DFT results

PBEsol run on hexagonal copper(II) selenide, +0.8% uniaxial strain along [0001] finished: mean transverse strain = -0.106 %
PBE run on Pd5CdAs (P4/mmm), -1.5% uniaxial strain along [001] finished: mean transverse strain = 0.545 %
PBE+D3(BJ) run on Ti3Se2Te4 (P3m1), +3% uniaxial strain along [11-20] finished: mean transverse strain = -0.708 %
PBE+D3(BJ) run on ordered WS0.5Se1.5 (P3m1), -1% uniaxial strain along [1-100] finished: mean transverse strain = 0.169 %
r2SCAN run on delafossite CuRhO2, +0.8% uniaxial strain along [1-100] finished: mean transverse strain = -0.220 %
PBEsol run on Ca2Ni6P5 (I4/mmm), +1.5% uniaxial strain along [001] finished: mean transverse strain = -0.426 %
PBE+D3(BJ) run on GaBNP (P-6m2), +2.4% uniaxial strain along [11-20] finished: mean transverse strain = -0.467 %
PBEsol run on ordered Ta0.5Nb0.5Co3 (P4/mmm), +3% uniaxial strain along [001] finished: mean transverse strain = -0.905 %
PBEsol run on Ge5Si2C (P3m1), +3% uniaxial strain along [11-20] finished: mean transverse strain = -0.657 %
PBE+D3(BJ) run on ordered In0.5Ga0.5S (P-6m2), -1.5% uniaxial strain along [0001] finished: mean transverse strain = 0.183 %
PBE run on Mn2Fe3PdNi4 (P4mm), +0.5% uniaxial strain along [110] finished: mean transverse strain = -0.172 %
PBE run on ordered ScIn0.5Ga0.5O3 (P-3m1), +0.75% uniaxial strain along [0001] finished: mean transverse strain = -0.129 %